Task: estimate the r²SCAN+rVV10 result for orthorhombic Te2I (ditellurium iodide) (space group No. 62).
Answer: E_form -0.1 eV/atom